According to r2SCAN, Pt6Pd2Fe (P4_2/mnm) has an electronic density of states N(E_F) with SO coupling of 0.94 per eV per atom.
At the HSE06 level, CaZnIrO5 (C2/c) shows a theoretical band gap of 1.43 eV.
According to r²SCAN+U, Fe3OF5 (Pm) has a hole effective mass along the b axis of 4.3 m0.
According to HSE06, SrHAsO4 (P2/c) has a theoretical smallest valence-to-conduction band separation at the same k-point of 5.64 eV and a theoretical E_gap with SO coupling of 5.64 eV.
At the r2SCAN level, Au2Ca5 (C2/c) shows a real part of the dielectric function at 633 nm of -8.3 and a dielectric loss factor ε″ at 633 nm wavelength of 9.4.
At the r²SCAN+rVV10 level, FeTaTe2 (Cm) shows a K_0 of 46 GPa.
According to HSE06, ZnErCsTe3 (Cmcm) (remark: 4f levels left out) has a theoretical smallest valence-to-conduction band separation at the same k-point of 2.10 eV, a theoretical E_gap with SO coupling of 1.85 eV and a theoretical lowest direct bandgap including spin-orbit interaction of 1.87 eV. Measurements on it find a band gap of 2.12 eV (approximate value).
At the r2SCAN level, Ba12SrCa3Ru8O36 (P-3m1) shows an energy above hull (E_hull) of 0.0 meV atom⁻¹, an atomization energy per atom of 5.45 eV atom⁻¹ and a volumetric mass density of 6.00 g cm⁻³.